First-principles data

When the sublimation Al2(NMe2)4(Me)2(s) → Al2(NMe2)4(Me)2(g) (ordered P21/c representation of a disordered molecular crystal, 4-formula-unit primitive cell, hypothetically packed as in the analogous Ga compound) is calculated with rev-vdW-DF2 (remark: this method missed its lab check on differences between like compounds; probably too high, as the crystal has no thermal expansion or disorder), the subl. entropy (298 K, 1 bar) is 216 J/(mol K). When solid Cr(C6H6FN)(CO)3 (C6H6FN has SMILES Nc1ccc(F)cc1) (molecular crystal, space group Pnma, 4 formula units per primitive cell) is calculated with rev-vdW-DF2 (remark: this method missed its lab check on differences between like compounds; probably too high, as the crystal has no thermal expansion or disorder; a very soft mode may overstate the entropy and pressure), the subl. entropy (298 K, 1 bar) is 226 J/(mol K).